1. Y2ScNi [Pnma]: PBEsol K0 61 GPa
2. TlNaTe [P4/nmm, #129]: r2SCAN+rVV10 density ρ 6.19 g cm⁻³, formation energy with respect to competing phases 36 meV/atom, cohesive energy 2.68 eV per atom
3. Mo2Nb [Fmmm, #69]: r²SCAN mean atomic volume 16.3 Å³ per atom
4. Pt6Cu5In [P2/m]: r²SCAN formation energy from the elements -0.25 eV per atom
5. CaB5O7F3 [Cmc2_1, #36]: derived from HSE06, and from the study of doping limits (r2SCAN, against HSE06's band edges) Fermi energy range ΔEF between the two doping limits 4.60 eV
6. Lu2Ir3Al [P63/mmc]: r²SCAN mean atomic volume 17.1 Å³ per atom
7. Ga5As3Te3 [Pmm2], (132) surface: r²SCAN Ead (intact CH4, r2SCAN) -0.06 eV
8. Mg2MnWO6 [R3]: r2SCAN+U+rVV10 density ρ 5.91 g cm⁻³, formation energy with respect to competing phases 19 meV/atom
9. realgar (tetraarsenic tetrasulfide), P-on-S substitution: r2SCAN+rVV10, against HSE06's band edges trap depth of the deepest defect level, relative to the nearest band edge 1.25 eV, donor depth below Ec 1.79 eV, acceptor transition level of the dopant relative to the valence-band maximum 1.29 eV
10. wurtzite GaAs [P63mc]: r²SCAN density ρ 5.28 g cm⁻³, formation energy with respect to competing phases 11 meV/atom, cohesive energy 3.30 eV per atom; vs observed: GaAs (ZnS type, F-43m): cohesive energy 146 kcal/mol (atomization enthalpy at 298 K, thermochemical cycle); GaAs (zincblende, F-43m): density 5.316 g/cm³ (300 K)
11. Al31SbN32 [P-43m]: HSE06 calculated E_gap 0.83 eV
12. Ca2Ni3Si5 [Ibam]: r²SCAN magnetic moment per atom 0.00 μ_B/atom